DFT results

Calculations on Ba<sub>2</sub>Pt<sub>2</sub>In in C2/c, monoclinic with MACE-MPA-0 (machine-learned potential) yield a formation energy of -0.72 eV/atom.
With r2SCAN, we obtain for the (010) face of potassium hexafluoroarsenate in C2/m, monoclinic (film 11.5 angstroms in thickness) a surface energy of 0.09 J/m2.
Calculations on Na<sub>2</sub>ZnGe<sub>2</sub>Se<sub>6</sub> in Fmmm, orthorhombic with HSE06 yield a calculated widest gap near the Fermi level of 2.426 eV and a calculated gap between filled and empty levels of 2.426 eV. In experiments on Na2ZnGe2Se6 (tetragonal), the band gap is 2.36 eV.
With PBEsol, we obtain for Sr2NiRu3Ge4 in C222 (remark: doubtful: it relaxed to a cell whose proportions differ from the given one's by over 8%) a longitudinal speed of sound in a polycrystal of 4.695 km/s, a transverse speed of sound in a polycrystal of 2.706 km/s and an elastic Debye temperature of 339.0 K.
Calculations on the (010) surface of In3SbS6 in P21/m (3.8 Å film) with LDA yield a calculated band gap of 1.67 eV.
With r2SCAN+D3(BJ), we obtain for a sheet of Hf4Se5Te3 in Pm (2 layers) an ionization potential of 5.16 eV.
With HSE06, we obtain for the (001) face of Ta<sub>2</sub>V<sub>2</sub>C<sub>3</sub> in C2/m, monoclinic (film 5.0 angstroms in thickness) a calculated band gap of 0.00 eV.
With TPSS, we obtain for an Al atom occupying a Sc lattice site (Al<sub>Sc</sub>) in YSc<sub>2</sub>N<sub>3</sub> in P-3m1, trigonal (1 out of 8) a density of states within about 0.4 eV of the Fermi level of 0.031 states/eV per atom.